Relaxed structures from a DFT study of the reaction N-H* + TiF4 → N-TiF3* + HF (first ligand exchange) on TiN(111), with a full layer of NH in the places of the next N

They can include metastable forms and reference structures, such as a clean host or a free molecule. Learned potentials proposed many of the starting structures, and made any amorphous part.

A slab (F3H11N48O12Ti49), relaxed in r2SCAN+rVV10 with the first 48 atoms held:
123
Lattice="10.3475 0 0 -5.1737 8.9612 0 0 0 27.5" pbc="T T F"
O 1.725 0 6
O 6.898 0 6
O -0.862 1.494 6
O 4.311 1.494 6
O 1.725 2.987 6
O 6.898 2.987 6
O -0.862 4.481 6
O 4.311 4.481 6
O -3.449 5.974 6
O 1.725 5.974 6
O -0.862 7.468 6
O 4.312 7.468 6
Ti 3.449 0 6.95
Ti 8.623 0 6.95
Ti 0.862 1.494 6.95
Ti 6.036 1.494 6.95
Ti -1.725 2.987 6.95
Ti 3.449 2.987 6.95
Ti 0.862 4.481 6.95
Ti 6.036 4.481 6.95
Ti -1.725 5.974 6.95
Ti 3.449 5.974 6.95
Ti -4.311 7.468 6.95
Ti 0.862 7.468 6.95
N 0 0 8.169
N 5.174 0 8.169
N 2.587 1.494 8.169
N 7.761 1.494 8.169
N 0 2.987 8.169
N 5.174 2.987 8.169
N -2.587 4.481 8.169
N 2.587 4.481 8.169
N 0 5.974 8.169
N 5.174 5.974 8.169
N -2.587 7.468 8.169
N 2.587 7.468 8.169
Ti 1.725 0 9.389
Ti 6.898 0 9.389
Ti -0.862 1.494 9.389
Ti 4.311 1.494 9.389
Ti 1.725 2.987 9.389
Ti 6.898 2.987 9.389
Ti -0.862 4.481 9.389
Ti 4.311 4.481 9.389
Ti -3.449 5.974 9.389
Ti 1.725 5.974 9.389
Ti -0.862 7.468 9.389
Ti 4.312 7.468 9.389
N 3.451 0 10.61
N 8.622 -0.001 10.611
N 0.862 1.493 10.61
N 6.035 1.496 10.611
N 3.448 2.988 10.611
N 8.622 2.986 10.61
N 0.861 4.479 10.611
N 6.036 4.482 10.611
N -1.723 5.974 10.61
N 3.449 5.975 10.611
N -4.309 7.468 10.612
N 0.863 7.468 10.611
Ti 5.176 0 11.835
Ti 2.587 1.493 11.828
Ti 7.76 1.491 11.835
Ti -0.002 2.983 11.833
Ti 5.172 2.992 11.833
Ti -2.587 4.481 11.828
Ti 2.586 4.484 11.836
Ti 0.003 5.975 11.835
Ti 5.173 5.977 11.835
Ti -2.581 7.469 11.832
Ti 2.588 7.469 11.832
Ti 5.172 8.959 11.835
N 1.726 0.001 13.049
N 4.31 1.494 13.049
N 1.725 2.986 13.049
N 6.899 2.989 13.049
N -0.864 4.48 13.049
N -3.448 5.973 13.049
N 9.482 1.489 13.055
N 4.309 4.485 13.055
N 1.725 5.976 13.051
N -0.857 7.468 13.055
N 4.309 7.468 13.051
N 1.726 8.959 13.05
Ti 3.452 0.001 14.292
Ti 8.631 0.013 14.285
Ti 0.862 1.494 14.29
Ti 6.037 1.494 14.276
Ti -1.725 2.987 14.29
Ti 3.449 2.989 14.29
Ti 0.862 4.482 14.279
Ti 6.035 4.483 14.293
Ti -1.723 5.975 14.29
Ti 3.456 5.963 14.284
Ti -4.311 7.469 14.276
Ti 0.85 7.468 14.284
N 0.005 0.002 15.351
N 5.171 0.003 15.351
N 2.587 1.494 15.356
N 7.76 1.498 15.351
N 0.002 2.992 15.351
N 5.176 2.983 15.351
N -2.587 4.481 15.356
N 2.586 4.476 15.35
N -0.003 5.971 15.351
N 5.178 5.973 15.351
N -2.591 7.468 15.351
N 2.587 7.468 15.415
H 5.206 0.067 16.364
H 2.585 1.493 16.371
H 7.688 1.502 16.363
H 0.004 2.994 16.366
H 5.179 2.978 16.366
H -2.587 4.481 16.371
H 2.52 4.475 16.363
H 0.028 5.911 16.364
H 5.219 6.039 16.363
H -2.597 7.467 16.366
H -5.133 8.905 16.364
Ti 2.587 7.469 17.225
F 1.746 6.008 17.849
F 4.274 7.472 17.848
F 1.741 8.928 17.848
